| compound | symmetry | case | theory | result |
|---|---|---|---|---|
| TiMoC | P3m1 | -0.5% uniaxial strain along [0001] | DFT (PBEsol) | near-Fermi-level density of states (DOS, window half-width ≈ 0.2 eV) 0.651 states/eV per atom; Fermi velocity averaged over the Fermi surface 2.132 10⁵ m/s; strain energy per atom 0.435 meV atom⁻¹; uniaxial stress (+ tensile, − compressive) -1.817 GPa |
| Mg3MnZn2O6 | P3m1, trigonal | P3m1-ordered, unlike-pair fraction 0% | DFT (PBE) | net magnetization 0.41 μB per atom |